DFT results

harmonic transition-state theory on rev-vdW-DF2 predicts that the reaction Ru(EtCp)2* → Ru(EtCp)* + (EtCp)* on Ru(0001) precovered with 1.3 (EtCp) per nm² (slab area 1.59 × 10⁻¹⁴ cm² per cell) (remark: this method missed its lab check on clean surfaces' barriers; DFT didn't follow the whole path; may be too fast, as any rise to the separated fragments isn't counted) has a 200 °C forward rate constant, log10(k/s⁻¹) of -2.0, a 300 °C forward rate constant, log10(k/s⁻¹) of 0.6, a 400 °C forward rate constant, log10(k/s⁻¹) of 2.4 and a log10 of the probability of reaction per impinging gas molecule at 300 °C, provided the layer does not block it of -6.9.
optB88-vdW//rev-vdW-DF2 predicts that bond scission in SiH₃Cl* yielding SiH₂Cl* + H* on hexagonal MoSi₂(101̄1) terminated by Si atoms (remark: not checked against measurements; a pose with a barely broken bond is lower) has a reaction energy with each species adsorbed separately of -0.67 eV.
r²SCAN-D4//PBE0-D3(BJ) predicts that the gas-phase reaction SeH(OMe) → SeH + OMe (remark: not checked against measurements) has a bond dissociation enthalpy (BDE) at 298 K of 194.2 kJ/mol.
PBEsol ΔSCF on r²SCAN+rVV10 geometries gives an O atom (in C5H2F5O2; bonded to H and C, and to Ti of the surface; donating an H bond to O) of reacted hexafluoroacetylacetone (enol) (split into C5H2F5O2 (on Ti) and F (on Ti)) on clean TiN(100) slab (θ = 0.86 nm⁻²) (remark: its lab check passed, but had no case like this; other products may be lower) an O 1s binding energy (referenced to the Fermi level, calibrated to one measured line) of 533.97 eV.
ωB97M-V//r²SCAN+rVV10 predicts that the reaction O-SiMe3* + SiH2Cl2 → O-SiH2Cl* + SiMe3Cl (inhibitor's displacement; following O-H* + SiMe3(NMe2) → O-SiMe3* + HNMe2; the grafted Si is bonded to one O of the surface) on OH-terminated α-cristobalite SiO₂(101), 4.9 single SiOH/nm² (slab model with a 1.63 nm² lateral cell) (remark: not checked against measurements; other bonds change too) has a reverse activation energy from the adsorbed products of 2.12 eV.
LC-ωPBE-D3(BJ)/SMD//B3LYP-D4 with no outer waters gives aqueous [AlCl₂(OH)(H₂O)₃] (oct, singlet) → [AlCl₂(OH)(H₂O)₂] (TBP, singlet) conversion (balancing H2O in the liquid state) (remark: not checked against measurements) a standard Gibbs energy change (ΔG°, 25 °C) of -7.6 kJ/mol.
r²SCAN+rVV10 on r²SCAN geometries gives one impact of a neutral 14.3 eV Xe atom on bare (111) face of Pt (at peak projectile force in an impact at 45° to the surface normal on a slab at 0 K, incoming line at perpendicular distances of 1.69 and 0.41 Å from two uppermost Pt atoms) (remark: not checked against measurements; one trajectory, not a mean) a potential energy V (zero for the slab at rest with the projectile far away) of 3.43 eV.
r²SCAN+rVV10//PBE0-D3(BJ) gives the gas-phase reaction SiI3OCH3 → SiHI3 + HCHO (remark: the same calculation in ωB97M-V missed its lab check on main-group barriers) a one-step enthalpy of activation, 298 K of 308.0 kJ/mol.
ωB97X-D3(BJ) predicts that the protolytic cleavage of a ligand from IrF₆ by (CH₃)₃CNH₂ yielding Ir((CH₃)₃CNH)F₅ and HF in the gas phase has a ΔS‡(298 K, 1 bar) relative to separated reactants on the doublet surface of -170.7 J/(mol K) and a vibrational zero-point component of Δ‡H on the doublet PES referenced to the separated reactants of -4.9 kJ/mol.
ωB97M-V//r²SCAN+rVV10 gives the reaction [C6H13S]* + HfCp(NMe2)3 → NMe2* + [C6H13S]Hf(C5H5)(NMe2)2 (HfCp(NMe2)3 = (cyclopentadienyl)tris(dimethylamido)hafnium) at a full inhibitor layer of hexanethiol (bound by HexSH + OH* → C6H13S* + H2O; 4.2 per nm²) on a-HfO₂ with an OH site density of 6.7 sites/nm² (1.19 nm² of surface per supercell) (remark: not checked against measurements; in the adsorbed product the ligand only bridges to the surface; one patch of a glass that a learned potential made; other bonds change too) a reaction energy to the adsorbed products, relative to the separated reactants of 1.61 eV.
optB88-vdW//rev-vdW-DF2 predicts that SiCH2CHCH2 adsorbed on Ni/Si-terminated NiSi(111) (remark: the same calculation in rev-vdW-DF2 missed its lab check; a pose that displaces a surface atom is lower) has a formation energy referenced to gas-phase CH₄, SiH₄ and H₂ of 1.53 eV.
DFT (r2SCAN) predicts that an O atom (bonded to 1 In, 1 Ga and 2 Zn; 3.58 Å from the defect) at interstitial H (charge -1; as a hydroxyl; nearest metals In at 2.4 Å, In at 2.6 Å, In at 2.6 Å, Ga at 2.7 Å and In at 3.0 Å) in amorphous In-Ga-Zn oxide (In:Ga:Zn = 5:1:3) (remark: not checked against measurements; a learned potential made the glass; the structure isn't a minimum in HSE06; it may ionize in a larger cell; metals trap two of the electrons, and in HSE06 such forms are almost never as stable as charge +1; without the cell's charged background, about 0.2 eV higher per unit of positive charge; with the core hole its sign may differ) has an initial-state ΔBE(O 1s) vs. the O mean in the defect-free film of -0.06 eV and an initial-state O 1s core-level binding energy shift relative to the same atom in the defect-free structure of 0.03 eV.